| compound | space group | system | functional | result |
|---|---|---|---|---|
| Au2Cu2Sn3Bi | P3m1 | (11-20) facet, 6.4 Å thick film | r2SCAN meta-GGA | vacuum work function 4.36 eV |
| HgWO4 | C2/c | - | HISS+SOC | computed width of the largest electronic gap close to E_F 4.438 eV; computed energy of the lowest unoccupied state relative to the highest occupied state 4.438 eV |